Simulation summary

α-aluminium oxide [R$\bar{3}$c, no. 167], (C$_\text{O}$ + Ca$_\text{Al}$) complex, charge 0, spin 1/2, about C1 symmetry, nucleus: Al with 6 O at 1.84 to 2.02 Å, 2.56 Å from the atom with the most spin by DD-PBE0 on HSE06 geometries (remark: this charge is never the stable one) => ²⁷Al C$_Q$ 2.01 MHz, site spin magnetisation (Voronoi-cell integration) 0.005 electrons
a-In–Ga–Zn–O with cation ratio In:Ga:Zn = 1:2:1, In atom (neighbours O at 2.13, 2.14, 2.14, 2.15, 2.21 and 2.45 Å; nearest metal Zn at 3.02 Å; 3.59 Å from the defect) at an O vacancy (charge +1; the missing O was bonded to 3 Ga; nearest metals Ga at 1.8 Å, Ga at 1.9 Å, Ga at 2.2 Å, Zn at 2.8 Å and Ga at 3.5 Å) by LAK on r²SCAN geometries (remark: not checked against measurements; a learned potential made the glass; the isotropic part lacks core polarization; this form is never the stable one in HSE06) => ¹¹⁵In Fermi contact hyperfine coupling 50.8 MHz, weakest principal hyperfine coupling to the indium-115 nucleus 47.7 MHz, second-strongest principal hyperfine coupling to the indium-115 nucleus 48.3 MHz, principal ¹¹⁵In hyperfine coupling constant of greatest magnitude 56.5 MHz
pristine RuAl(110), ordered monolayer of the phosphonic acid C6H6F9O3P (R-PO(OH)2 → RPO3H* + ½ H2, R = 1H,1H,2H,2H-perfluorohexyl) by rev-vdW-DF2 (remark: this kind of calculation missed its lab check; r2SCAN+rVV10's magnetism here may be an artefact) => optimal packing density among 2.28, 2.66 and 3.19 (lowest energy per molecule) 3.19 molecules/nm²
polar orthorhombic hafnium dioxide [Pca2$_1$, no. 29], (C$_\text{O}$ + C$_\text{O}$) complex, charge +1, spin 1/2, on the O site with 4 Hf at a mean 2.18 Å and the O site with 4 Hf at a mean 2.18 Å, about C1 symmetry, nucleus: Hf with 5 O at 2.03 to 2.22 Å and 2 C at 2.23 to 2.26 Å, 2.23 Å from the atom with the most spin by HSE06 (remark: the electron may be partly the host's own) => site spin magnetisation (Voronoi-cell integration) 0.121 electrons, PAW-sphere p spin population of the atom 0.005 electrons, d-orbital spin population in the atom's PAW sphere 0.108 electrons
hydroxylated α-cristobalite SiO$_2$(101) (single silanols, 4.9 OH/nm²), reaction O-As(NMe2)2* + H2O → O-As(NMe2)(OH)* + HNMe2 (co-reactant's ligand exchange; following O-H* + As(NMe2)3 → O-As(NMe2)2* + HNMe2; the grafted As is bonded to one O of the surface), 1.63 nm² cell by HSE06-D3(BJ)//r²SCAN+rVV10 (remark: not checked against measurements; includes a rearrangement after desorption) => desorption energy of the gaseous byproduct -0.32 eV
Rh(CH$_2$CHCH$_2$)$_2$ on I-precovered Rh(111) (3.8 I/nm²), 1.57 nm² cell by RPBE//rev-vdW-DF2 (remark: the same calculation in rev-vdW-DF2 missed its lab check on clean surfaces) => formation energy with Rh(s), CH$_4$(g) and H$_2$(g) as reference states 8.18 eV
β-gallia, (S$_\text{O}$ + V$_\text{Ga}$) complex, on the Ga site with 4 O neighbours at a mean 1.84 Å and the O site with 3 Ga neighbours at a mean 1.87 Å, net spin 0 μB at charge +3 and 1 μB at charge +2 by DD-r²SCAN (remark: it has rearranged away from the named sites; the same atoms are lower as another defect; one charge is never the lowest (negative U); the host also self-traps holes; such values missed their lab check) => photon energy of vertical emission on hole capture at charge +2, if radiative 2.40 eV
vacuum-separated ZrO$_2$ ($\bar{1}$11) slab containing 6 cation layers and constructed from the monoclinic structure (space group P21/c), 2×1 cell, bare, doped with 2 La for Zr and 1 O vacancy per 89 Å² cell, dopants in the outermost cation layer by r²SCAN+rVV10 (remark: not checked against measurements; the k-mesh can miss a band edge) => vacuum level on the side nearer the dopants minus the valence band edge energy 6.10 eV, ionization energy I of the face farther from the dopants 6.85 eV, EA (surface nearest the dopants) 2.21 eV, far-side electron affinity 2.96 eV, calculated bandgap energy (counting any surface states) 3.89 eV
baddeleyite (zirconium oxide), point defect Mn$_\text{Zr}$, charge +2, spin 1/2, about C1 symmetry, nucleus: Zr with 7 O at 2.03 to 2.33 Å, 3.94 Å from the atom with the most spin by PBEsol on HSE06 geometries (remark: not checked against measurements; the ground state is unsure; may be spin-contaminated) => ⁹¹Zr quadrupole coupling constant C$_Q$ -46.5 MHz
Al on Hf's site near the interface of amorphous HfO2 on amorphous InGaZn4O7, 1.0 Å into the amorphous HfO2 from interface 1, at a site bonded to 5 O, Fermi level at the VBM of amorphous InGaZn4O7, against fcc Al and hcp Hf by r2SCAN (remark: one site in one model; not converged with the cell's size; not checked against measurements) => formation energy for a defect charge of +1 2.87 eV
FeF$_3$ (bulk) [R-3c], etch reaction FeF3(s) + Hhfac(g) → FeF2(hfac)(g) + HF(g) by RPBE//r²SCAN+rVV10 (remark: only r2SCAN+rVV10 has a lab check's verdict) => ΔE$_{rxn}$ per atom removed (overall reaction) 0.72 eV
gaseous Co(CF3)(CO)3⁺, doublet, cation of: tricarbonyl(trifluoromethyl)cobalt by ωB97X-D3(BJ) => stockholder (Hirshfeld) charge on Co 0.28 e, Hirshfeld charge on the CF₃ group -0.02 e, Hirshfeld charge q(CO) of each carbonyl ligand 0.25 e, Hirshfeld N$_α$ − N$_β$ for the Co atom 1.11, net spin population on the trifluoromethyl moiety from Hirshfeld partitioning -0.10, min. Hirshfeld spin on one CO ligand -0.01
cadmium(II) telluride [F$\bar{4}$3m, no. 216], Al on Cd's site at the Te core of the Frank partial of interstitial type, Burgers vector 1/3⟨111⟩, line along ⟨110⟩, fault plane (111), lowest core structure found, one defect per 18.5 Å of line by r2SCAN => nearest-neighbour distance of Al in the bulk, charge state +1 2.66 Å, net charge on the aluminum atom from Löwdin population analysis, for the bulk defect with total charge +1 0.26 e
layered hexagonal (held flat) GaN with Sr on 12.5% of the cation sites and Zr on 12.5% of the cation sites, stress-free, one quasi-random Ga36Sr6Zr6N48 cell by LDA (remark: not checked against measurements) => unit-cell parameter a 3.456 Å, lattice parameter c 4.709 Å
molybdenum [Im$\bar{3}$m, no. 229], Pd replacing Mo at a ⟨100⟩ dislocation of edge character, Burgers vector ⟨100⟩, line along ⟨011⟩, glide plane (011), one defect per 8.9 Å of line by r²SCAN on PBEsol geometries (remark: this method missed its lab check in other metals) => binding energy to the dislocation (positive = attractive) 1.34 eV
macedonite (lead titanium oxide), point defect Ag$_\text{Pb}$ by r2SCAN (remark: the spin is unsure) => N$_{unpaired}$ (q = +1) 0.0, N$_{unpaired}$ (q = 0) 1, N$_{unpaired}$ (q = -1) 0.0
Ru(0001), with a quarter layer of O in hcp hollows (2×2), band of the antisymmetric deformation of CH3 bonded to Pt (mixed with the bend of CH bonded to two C and Pt; 6 modes per cell) at the reacting site after the step Pt(MeCp)Me3 → C9H15Pt* + H* (Pt(MeCp)Me3 dissociates at a C-H bond of the ring's methyl), 1.0 nm² cell by rev-vdW-DF2 (remark: not checked against measurements; the product may have lower forms) => per-cell infrared absorption intensity for light polarized normal to the surface 6.1 km/mol
a-In–Ga–Zn–O with cation ratio In:Ga:Zn = 3:2:1, In atom (bonded to 5 O at 2.01 to 2.35 Å), defect-free, quenched sample 8 by LAK on r²SCAN geometries (remark: such values missed their lab check, which had only other elements; a learned potential made the glass) => C_Q (e²qQ/h) of ¹¹⁵In -298 MHz
titanium monosilicide [Pnma, no. 62], Co dissolved, rich limits set by the pure elements or spontaneous vacancies, ignoring other compounds by optB86b-vdW on r²SCAN geometries (remark: the same calculation in r2SCAN missed its lab check) => Ti-rich equilibrium activation enthalpy of diffusion via V_Ti, with its most stable site as the zero of energy 8.75 eV, Q (V_Si mechanism, equilibrium, Ti-rich, from the most stable site) 3.63 eV, Q (V_Ti mechanism, equilibrium, Si-rich, from the most stable site) 4.44 eV, Si-rich equilibrium activation enthalpy of diffusion via V_Si, with its most stable site as the zero of energy 5.51 eV
Bi$_3$SbTe$_6$ [R$\bar{3}$m, no. 166], point defect Li$_\text{i}$, an ordered alloy by HSE06 (remark: a lower state may be missing; this method missed its lab check) => most positive stable charge state 1 e, lowest thermodynamically stable charge state 0.00 e
hydroxylated wurtzite ZnO(0001) surface with 5.6 OH per nm² in bridge sites, surface Zn atom (bonded to 3 O, and to O of the adsorbate; 1.2 Å below the adsorbate-free surface's top heavy atom) beside the adsorbed product of the step O-SnCl3* + H2O → O-SnCl2(OH)* + HCl (earlier: SnCl4 binds at O-H and loses Cl as HCl), coverage 0.92 per nm² by r²SCAN ΔSCF on r²SCAN+rVV10 geometries (remark: its lab check passed, but had no case like this; the slab has an unscreened polarization field; the slab's own field lowers the top's lines by roughly 0.2 eV against the substrate's; the product may have lower forms) => Zn 2p3/2 core-level shift with respect to the substrate line 0.25 eV, Zn 2p3/2 XPS shift due to initial-state effects, measured from the substrate's own peak 0.05 eV
a-InGaO (In:Ga = 1:5), Ga atom (with a share of the trapped electrons; neighbours O at 1.80, 1.92 and 2.10 Å; nearest metal Ga at 2.45 Å; 1.82 Å from the defect) at an O vacancy holding one H (charge -1; as H on metal; the missing O was bonded to 1 In and 2 Ga; nearest metals Ga at 1.3 Å, Ga at 1.8 Å, In at 2.4 Å, Ga at 3.1 Å and Ga at 3.6 Å) by HSE06 ΔSCF on r²SCAN geometries (remark: not checked against measurements; a learned potential made the glass; the structure isn't a minimum in HSE06; it may ionize in a larger cell; metals trap two of the electrons, and in HSE06 such forms are almost never as stable as charge +1; without the cell's charged background, about 0.2 eV higher per unit of positive charge) => core-electron binding energy shift ΔCEBE of Ga 2p from the Ga mean in the defect-free film -1.60 eV
Si$_3$Ge (space group P-4m2) in which Tl replaces 1.04% of the Si atoms (3.8×10²⁰ cm⁻³), ordered alloy, periodic array of neutral dopants, site beside 2 Si and 2 Ge, at the undoped r2SCAN lattice, site symmetry mm2, no spin-orbit coupling by r2SCAN (remark: the same calculation in HSE06 missed its lab check; another form is close in energy, and other methods may prefer it) => calculated ΔE$_g$ (undoped host, same hole density, jellium background) 0.008 eV, hole optical effective mass (undoped host, same hole concentration, jellium background) 0.324 m0, bare plasma energy of the undoped host with the same number of holes in jellium 1.27 eV
amorphous InGaZnO4 with 6.9 OH per nm², band of the torsion of CH3 bonded to C (2 modes per cell) at the reacting site before the step O-H* + O-SiH2(NHtBu)* → (O)2SiH2* + tBuNH2 (earlier: SiH2(NHtBu)2 binds at O-H and loses NHtBu as tBuNH2), 1.2 nm² cell by PBEsol (remark: such values missed their lab check in r2SCAN+rVV10; one small patch, and a learned potential made the glass) => intensity-weighted ⟨ν̃_harm⟩ 270 cm-1